1. Ca₅Ge₅H₂Br₁₄ (P3m1): DFT (r2SCAN) density-of-states mass of the electrons 0.13 mₑ, electron mass in the lightest direction 0.05 mₑ, electrons' distance to the next band at their edge 0.05 eV, density-of-states mass of the holes 0.79 mₑ, hole mass in the lightest direction 0.44 mₑ, holes' distance to the next band at their edge 0.00 eV
2. aluminum hafnium nitride (AlHf₄N₃) (P6₃/mmc): DFT (r2SCAN) formation energy -1.54 eV per atom
3. GaAl(PO₄)₂ (C2): DFT (r2SCAN) volume 14.3 Å³ per atom
4. copper magnesium sulfide (Cu₃MgS₈) (R-3): DFT (r2SCAN) magnetic moment 0.00 μB per atom